Computed values

Calculations on an In atom (with a share of the trapped electrons; neighbours O at 2.13, 2.23, 2.25 and 2.27 Å; nearest metal Zn at 2.78 Å; 1.54 Å from the defect) at an O vacancy with one H 2.2 Å away (charge -1; as H on metal; the missing O was bonded to 2 In and 2 Ga; the metals nearest to the vacant site are In at 1.5 Å, Zn at 1.7 Å, In at 2.3 Å, Ga at 2.8 Å and Ga at 3.7 Å) in amorphous InGaZnO_x (In/Ga/Zn molar ratio 4/2/3) with HSE06 on r2SCAN geometries (remark: such values missed their lab check, which had only other elements; a learned potential made the glass; metals trap two of the electrons, and in HSE06 such forms are almost never as stable as charge +1) yield a ¹¹⁵In nuclear quadrupole coupling constant (C_Q) of 257 MHz and an EFG tensor asymmetry of 0.13.

Calculations on a Zn atom (bonded to 4 O; 2.48 Å from the defect) at interstitial H (charge +1; as a hydroxyl; nearest metals Ga at 2.4 Å, Zn at 2.4 Å, Zn at 2.5 Å, Ga at 2.6 Å and Zn at 2.7 Å) in amorphous gallium zinc oxide with an atomic Ga:Zn ratio of 1:5 with r2SCAN meta-GGA (remark: not checked against measurements; a learned potential made the glass; without the cell's charged background, about 0.2 eV higher per unit of positive charge; with the core hole its sign may differ) yield a Zn 1s binding energy shift in the initial-state approximation, relative to the Zn mean in the pristine film of -0.52 eV and a Zn 1s BE shift (initial state only, same atom, defective minus pristine) of 0.01 eV.

Calculations on SiH3(NMe2) adsorbed on α-cristobalite SiO2(101) with 4.9 Si-H per nm² (coverage 0.61 per nm², intact) with r2SCAN+rVV10 (remark: not checked against measurements) yield an adsorption energy E<sub>ads</sub> (negative = exothermic) of -0.33 eV.

With HSE06 hybrid DFT, we obtain for Tc on the Ti site (Tc<sub>Ti</sub>) in antiferrodistortive O<sub>3</sub>SrTi (spin-polarized, total moment 1 μB at charge state +2 and 2 μB at charge state +1) (remark: depends on the cell's size; may include a distortion of the host itself) a transition level ε(+2/+1) measured from the VBM of 1.45 eV and a transition level ε(+2/+1) measured down from the CBM of 1.90 eV.

With PBEsol ΔSCF on r2SCAN+rVV10 geometries, we obtain for a surface Al atom (bonded to 3 N, and to C of the adsorbate; 1.8 Å below the adsorbate-free surface's top heavy atom) beside intact adsorbed CO on AlN(0001) slab with three F adatoms per four first-layer Al atoms (coverage 1.00 × 10¹⁴ cm⁻²) (remark: its lab check passed, but had no case like this; the slab has an unscreened polarization field; the slab's own field lowers the top's lines by roughly 0.55 eV against the substrate's; its calibration, in a metal, may not carry over; a bond of the surface opens) an Al 2p3/2 core ionization energy (relative to the vacuum level of the surface with no adsorbate, calibrated using one experimental peak) of 80.30 eV.

With DFT-LDA, we obtain for an antiparallel bilayer of GaSe-type AlSe on ZrS2 sliding from AbC AccA to AbC BaaB stacking (sites lettered from the bottom, anions in capitals, strained to a common lattice) (remark: not checked against measurements) a maximum restoring shear stress on sliding out of AbC AccA stacking of 395 MPa.

Calculations on the band of the torsion of OH bonded to Sn (one mode per cell) at the reacting site after the step O-SnMe3* + H2O → O-SnMe2(OH)* + CH4 (earlier: SnMe4 binds at O-H and loses Me as CH4) on amorphous InGaZnO<sub>4</sub> slab bearing 6.9 OH per square nanometer of surface (cell covering 1.2 square nanometres) with r2SCAN+rVV10 (remark: not checked against measurements; one small patch, and a learned potential made the glass; the product may have lower forms; less sure, as it couples to atoms that were held) yield an absolute IR intensity A per cell (E-field perpendicular to the surface) of 29 km/mol.

With transition-state theory on RPBE, we obtain for an isolated Pt adatom at the B-type step (triangular microfacet) on Co(0001) (remark: the same calculation in r2SCAN+rVV10 missed its lab check on barriers; the adatom is metastable, as it's lower once it enters or rearranges the surface; only a scale, as the barrier is under 3 kT) a terrace hopping rate per path at 250 °C of 1.1e+11 s⁻¹ and a terrace hopping rate per path at 400 °C of 2.1e+11 s⁻¹.

Calculations on an O atom (bonded to 4 In at 2.11 to 2.28 Å) (the lower in coupling of 2 such) in amorphous indium zinc oxide with an atomic In:Zn ratio of 2:1 (defect-free quenched configuration #4) with LAK on r2SCAN geometries (remark: such values missed their lab check; a learned potential made the glass) yield an oxygen-17 quadrupolar coupling C_Q of 1.68 MHz.

With ωB97X-D3(BJ), we obtain for the TS for gas-phase protolytic ligand exchange between NbBr<sub>5</sub> and (CH<sub>3</sub>)<sub>3</sub>CNH<sub>2</sub> forming Nb((CH<sub>3</sub>)<sub>3</sub>CNH)Br<sub>4</sub> with release of HBr (on the S = 0 spin surface) an abs(ν<sub>imag</sub>) of 485 cm⁻¹ and a Hirshfeld fragment charge (first reactant) of -0.02 e.

Calculations on Pt on the Ga site (Pt<sub>Ga</sub>) in zinc-blende AsGa (charge +1, spin 1, about Cs symmetry, nucleus: As with 1 Pt at 2.43 Å and 3 Ga at 2.46 to 2.50 Å, 2.43 Å from the atom with the most spin, mean of 2 alike) with r2SCAN on HSE06 geometries (remark: the ground state is unsure; sensitive to the k-mesh) yield an eQV_zz/h at the ⁷⁵As nucleus of 41.6 MHz and a ∫(ρ↑ − ρ↓) dV over the atom's Voronoi cell of 0.179 electrons.

Calculations on an O atom (neighbours Ga at 1.87 Å (which has 5 O), Zn at 1.93 Å (4 O), Zn at 2.00 Å (3 O); 3.2 Å from the defect) at an O vacancy (charge 0; the missing O was bonded to 1 Ga and 3 Zn; nearest metals Zn at 1.6 Å, Zn at 1.6 Å, Zn at 1.9 Å, Ga at 2.2 Å and Ga at 3.2 Å) in amorphous gallium zinc oxide with an atomic Ga:Zn ratio of 1:1 with r2SCAN meta-GGA (remark: not checked against measurements; a learned potential made the glass; with the core hole its sign may differ) yield an O 1s binding energy shift in the initial-state approximation, relative to the O mean in the pristine film of -0.22 eV and an O 1s BE shift (initial state only, same atom, defective minus pristine) of -0.38 eV.